1. tetragonal polymorph of ZrO2 (P42/nmc) with 6.25% of its cation sites taken by Ba and 6.25% by Mo, no applied stress, one SQS realization with cell contents Zr28Ba2Mo2O64: r2SCAN+rVV10 (remark: the tetragonal cell is distorted, and is tetragonal only on average) volume per cation 34.86 Å3
2. (20-23)[1-210] STGB in hcp Re: r2SCAN d_min(Re-Re) 2.49 Å
3. gaseous CoBr2, name: cobalt dibromide: binary-encounter-Bethe (BEB) theory on Hartree-Fock orbitals with an ωB97M-V threshold (remark: not checked against measurements; Hartree-Fock's electronic state may differ from DFT's) ⟨σ_ion v⟩ for Maxwellian electrons at kT_e = 2 eV 2.9e-16 m³/s, ⟨σ_ion v⟩ for Maxwellian electrons at kT_e = 3 eV 2.6e-15 m³/s, ⟨σ_ion v⟩ for Maxwellian electrons at kT_e = 5 eV 1.7e-14 m³/s, ⟨σ_ion v⟩ for Maxwellian electrons at kT_e = 10 eV 8.3e-14 m³/s
4. single gas-phase pair of neutral Rb and Xe atoms, zero of energy at infinitely separated atoms, lowest electronic state obtained: scalar-relativistic Hartree-Fock (remark: not checked against measurements) interaction energy at a separation of 2.2 Å 7.890 eV, interaction energy at a separation of 2.4 Å 4.479 eV, interaction energy at a separation of 2.6 Å 2.540 eV, interaction energy at a separation of 2.8 Å 1.450 eV, interaction energy at a separation of 3 Å 0.845 eV, interaction energy at a separation of 3.25 Å 0.453 eV